Computed values

BaPdO3 in P6_3cm, T = 600 K / DFT-r2SCAN / median speed of heat-carrying phonons along the highest-κ direction 5.3 km s⁻¹ / median relaxation time τ of the heat carriers in the direction of maximum thermal conductivity 1.9 ps